When trigonal GaSiO3 (No. 162) is calculated with r2SCAN, the me* is 0.40 m_0.